Simulation summary

BiScO3 with the perovskite structure, stress-free, space group R3c, pseudocubic axes a ≤ b ≤ c | r2SCAN+rVV10 (remark: not checked against measurements) | average polar shift of Sc in the a direction: 0.165 Å | mean Sc polar displacement along the b axis: 0.165 Å | mean polar displacement Δ_Sc along c: 0.165 Å